DFT results

## second intermediate in Ti–O bond cleavage of Ti(OH)3-OTi(OH)3 (TiO2 cluster model) by H3PO4 in water, 1 further explicit water, etchant at 1 mol/L, a path on which the metal first binds the new group; at this point: with the bond whole and a new group other than water on the metal
ωB97M-V/SMD//B3LYP-D4 results
Wiberg index of the scissile Ti–O bond to the leaving group: 0.49
IAO atomic charge at the Ti centre: 1.43 e
q_IAO(leaving O): -0.80 e

## first TS in the Ti-O bond-breaking reaction of HF2⁻(aq) with the TiO2 model cluster Ti(OH)3-OTi(OH)3, 2 further explicit waters, etchant at 1 mol/L, a path on which the metal first binds the new group; at this point: Ti-F forms and H transfer
ωB97M-V/SMD//B3LYP-D4 results
Wiberg index of the scissile Ti–O bond to the leaving group: 0.91
IAO atomic charge at the Ti centre: 1.49 e
q_IAO(leaving O): -0.76 e
Wiberg bond order (WBO) of the forming titanium–fluorine bond: 0.08

## second intermediate in the aqueous cleavage of the Ti-O bond of TiF3-OSi(OH)3 (a cluster model of a silicate of Ti) by H3PO4, 3 further explicit waters, etchant at 1 mol/L, a path on which the metal first binds the new group; at this point: with the bond whole and a new group other than water on the metal
ωB97M-V/SMD//B3LYP-D4 results
Wiberg index of the scissile Ti–O bond to the leaving group: 0.26
IAO atomic charge at the Ti centre: 1.63 e
q_IAO(leaving O): -0.87 e